{"compound": "Lu2(NO2)Cl5", "space_group": "P1", "method": "rev-vdW-DF2", "formation energy [eV per atom]": -1.9}
{"compound": "Mn2NH", "space_group": "P4/mmm", "method": "PBEsol, harmonic", "PBEsol frequency of the lowest zone-center optical mode (imaginary given as negative) [cm⁻¹]": 172, "highest zone-centre vibrational frequency in PBEsol neglecting LO–TO splitting [cm⁻¹]": 899, "lowest cell-doubling zone-boundary phonon frequency from PBEsol (imaginary frequencies given as negative) [cm⁻¹]": 108, "most negative imaginary-mode wavenumber calculated with the PBEsol functional (0 if none) [cm⁻¹]": 0, "maximum phonon frequency (PBEsol) [cm⁻¹]": 923, "average phonon wavenumber in GGA-PBEsol [cm⁻¹]": 433}
{"compound": "SrCaSi2N4", "space_group": "I-4", "system": "wavelength: 1064", "method": "at 1064 nm, r2SCAN carried to HSE06's gap by Miller's rule", "maximum phase-matched d_eff at 1064 nm [pm/V]": 5.47, "NLO FOM d²/n³ (phase-matched, 1064 nm) [pm²/V²]": 3.207, "d_powder(1064 nm) [pm/V]": 4.74, "largest nonlinear optical coefficient d at 1064 nm with all waves polarised in the same direction [pm/V]": 6.48}
{"compound": "YBi3O6", "space_group": "Ia-3", "method": "HSE06, of the electrons alone, at long wavelengths", "birefringence Δn": 0.000, "index of refraction": 2.326}
{"compound": "KSCl5", "space_group": "C2", "method": "r2SCAN", "D_calc [g/cm3]": 2.21, "decomposition energy (negative if stable) [meV per atom]": 74, "cohesive energy per atom [eV per atom]": 2.24}
{"compound": "SD-Li2PO2N", "method": "r2SCAN+rVV10", "D_calc [g/cm3]": 2.67, "decomposition energy (negative if stable) [meV per atom]": -6, "cohesive energy per atom [eV per atom]": 4.97}
{"compound": "Ca3InH", "space_group": "Pm-3m", "method": "r2SCAN", "formation energy [eV per atom]": -0.4}
{"compound": "La2C2S", "space_group": "C2/m", "method": "r2SCAN", "formation energy [eV per atom]": -1.2}
{"compound": "Ba2P7Cl", "space_group": "P2_1/m", "method": "r2SCAN+rVV10", "D_calc [g/cm3]": 3.47, "decomposition energy (negative if stable) [meV per atom]": -12, "cohesive energy per atom [eV per atom]": 4.06}
{"compound": "Cu3Si5P8", "space_group": "C2", "method": "PBEsol, Reuss's bound at 300 K", "Reuss lower bound on the bulk modulus at T = 300 K from GGA-PBEsol [GPa]": 101.2}
{"compound": "SrV2O6 (strontium metavanadate)", "space_group": "C2/m", "method": "PBEsol", "magnetic moment per atom [μ_B/atom]": 0.0}
{"compound": "YScCl3", "space_group": "C2/m", "method": "evGW0", "calculated bandgap [eV]": 1.3}
{"compound": "ZrIBr", "space_group": "P2_1/m", "method": "PBE+D3", "D_calc [g/cm3]": 5.84}
{"compound": "MgBeSiO4", "space_group": "I-4", "method": "r2SCAN", "magnetic moment per atom [μ_B/atom]": 0.0}
{"compound": "MgPdS2Cl2", "space_group": "P-3m1", "method": "optB86b-vdW", "average volume per atom [Å3/atom]": 21}
{"compound": "Ca2Nb2O7", "space_group": "Fd-3m", "method": "r2SCAN", "effective hole mass mh* along the direction of largest mass [m0]": 2.78, "energy separation to the next band at the valence band maximum [eV]": 0.00, "smallest splitting between the lowest and next conduction bands near the conduction band minimum [eV]": 0.00, "minimum splitting between the top two valence bands near the VBM [eV]": 0.00, "splitting between the spin-up and spin-down conduction band minima [eV]": 0.00, "absolute VBM offset between spin channels [eV]": 0.00}